Computed values

Y5Co2Al2 in Pbam by DFT (r2SCAN) => magnitude of e²qQ/h at the Al site 4.06 MHz, highest ν_NQR(Al) 1.18 MHz